Simulation summary

Calculations on the (11-20) surface of Y3Zn2Ga in P-3m1 (10.0 Å film) with r²SCAN yield an average nearest-neighbor distance of 3.028 Å, a film thickness measured between the outermost atomic centers of 7.681 Å and a shortest interatomic distance of 3.002 Å.

With r²SCAN, we obtain for the (110) face of RuPt₂Ni₂Al₅ in P4mm (6.4 Å thick) an average nearest-neighbor distance of 2.506 Å, a film thickness measured between the outermost atomic centers of 4.410 Å and a shortest interatomic distance of 2.370 Å.

With r2SCAN+D3(BJ), we obtain for an atomically thin sheet of Nb₂Sn₃S₆Se₄ in Cm (1 ML) an average nearest-neighbor distance of 2.510 Å, a distance between the outermost atomic planes of 3.264 Å, an a of 3.647 Å and a b-axis length of 33.02 Å.

Calculations on the (100) surface of CaZn2Si2 in I4/mmm (8.3 Å film) with r²SCAN yield an average nearest-neighbor distance of 2.551 Å, a film thickness measured between the outermost atomic centers of 6.330 Å and a shortest interatomic distance of 2.362 Å.

With HSE, we obtain for the (110) face of Al₂PAs in I-42d (7.9 Å thick) an average nearest-neighbor distance of 2.360 Å, a film thickness measured between the outermost atomic centers of 6.401 Å and a shortest interatomic distance of 2.317 Å.

With r²SCAN, we obtain for the (010) face of Mg₂La₃Pt₂AuIn in Amm2 (19.7 Å thick) an average nearest-neighbor distance of 2.897 Å, a film thickness measured between the outermost atomic centers of 18.68 Å and a shortest interatomic distance of 2.765 Å.

With HSE, we obtain for the (11-20) face of KBrF₆ in R-3m (3.8 Å thick) an average nearest-neighbor distance of 1.975 Å, a film thickness measured between the outermost atomic centers of 2.585 Å and a shortest interatomic distance of 1.858 Å.

Calculations on the (10-10) face of AuCrTe₂ in R-3m (10.3 Å thick) with r²SCAN yield an average nearest-neighbor distance of 2.611 Å, a film thickness measured between the outermost atomic centers of 9.621 Å and a shortest interatomic distance of 2.561 Å.

With r²SCAN, we obtain for the (10-10) face of Ca₃Pt₂In₃ in P-62m (19.1 Å thick) an average nearest-neighbor distance of 2.845 Å, a film thickness measured between the outermost atomic centers of 18.08 Å and a shortest interatomic distance of 2.698 Å.

With HSE06+D3, we obtain for an atomically thin sheet of In₃Ga₃SeTe₅ in Cm (2 layers thick) an average nearest-neighbor distance of 2.627 Å, a distance between the outermost atomic planes of 13.36 Å and a mean interlayer d-spacing of 7.738 Å.

Calculations on the (010) face of FeRhS₄ in P2₁/c (8.2 Å thick) with GGA-PBEsol yield an average nearest-neighbor distance of 2.183 Å, a film thickness measured between the outermost atomic centers of 6.726 Å and a shortest interatomic distance of 2.099 Å.

With r²SCAN, we obtain for the (100) surface of SrNi4P2 in Cmmm (9.7 Å film) an average nearest-neighbor distance of 2.285 Å, a film thickness measured between the outermost atomic centers of 7.927 Å and a shortest interatomic distance of 2.085 Å.

Calculations on an atomically thin sheet of TaMoS₂Se₂ in P2/m (2 layers thick) with r2SCAN+D3(BJ) yield an average nearest-neighbor distance of 2.465 Å, a distance between the outermost atomic planes of 9.422 Å and a mean interlayer d-spacing of 6.139 Å.

Calculations on the (11-20) face of Ta₂NbCN₂ in P3m1 (8.9 Å thick) with r²SCAN yield an average nearest-neighbor distance of 2.133 Å, a film thickness measured between the outermost atomic centers of 7.312 Å and a shortest interatomic distance of 2.001 Å.

With r²SCAN, we obtain for the (10-10) surface of Pt2Pd7 in P-62m (6.6 Å film) an average nearest-neighbor distance of 2.656 Å, a film thickness measured between the outermost atomic centers of 4.563 Å and a shortest interatomic distance of 2.627 Å.

Calculations on the (010) face of Ba₄TeI₄ in C2/m (7.3 Å thick) with GGA-PBEsol yield an average nearest-neighbor distance of 3.337 Å, a film thickness measured between the outermost atomic centers of 5.282 Å and a shortest interatomic distance of 3.259 Å.

With GGA-PBEsol, we obtain for the (001) face of Cr₂Al₃ in P4₁32 (8.1 Å thick) (remark: doubtful) an average nearest-neighbor distance of 2.486 Å, a film thickness measured between the outermost atomic centers of 7.444 Å and a shortest interatomic distance of 2.238 Å.

Calculations on a (110) film of ScTiCo2 (about 8 Å thick, with Y for the outermost Sc) with GGA-PBEsol yield an average nearest-neighbor distance of 2.466 Å, a distance between the outermost atomic planes of 7.279 Å and a first-neighbor distance from a substitutional site to the film's host atoms of 2.832 Å.

With GGA-PBEsol, we obtain for the (100) face of marcasite-type RuN₂ (10.2 Å thick) an average nearest-neighbor distance of 1.517 Å, a film thickness measured between the outermost atomic centers of 8.643 Å and a shortest interatomic distance of 1.216 Å.

Calculations on the (100) face of Si₄CGe₃ in I-42m (10.5 Å thick) with r²SCAN yield an average nearest-neighbor distance of 2.128 Å, a film thickness measured between the outermost atomic centers of 8.795 Å and a shortest interatomic distance of 1.927 Å.

Calculations on the (100) face of InGa₂As₂Sb in I-4m2 (4.2 Å thick) with r²SCAN yield an average nearest-neighbor distance of 2.489 Å, a film thickness measured between the outermost atomic centers of 3.221 Å and a shortest interatomic distance of 2.391 Å.

With GGA-PBEsol, we obtain for a (110) film of Ir4Co5 (about 11 Å thick ({100} on the underlying cubic axes), with Ni for the outermost Co) an average nearest-neighbor distance of 2.515 Å, a distance between the outermost atomic planes of 9.045 Å and a first-neighbor distance from a substitutional site to the film's host atoms of 2.484 Å.

Calculations on the (100) face of Na₂MgSnSe₄ in I-4 (6.9 Å thick) with GGA-PBEsol yield an average nearest-neighbor distance of 2.629 Å, a film thickness measured between the outermost atomic centers of 6.324 Å and a shortest interatomic distance of 2.465 Å.

Calculations on the (100) face of Fe₈Co₂Si in C2/m (20.6 Å thick) with GGA-PBEsol yield an average nearest-neighbor distance of 2.395 Å, a film thickness measured between the outermost atomic centers of 19.66 Å and a shortest interatomic distance of 2.323 Å.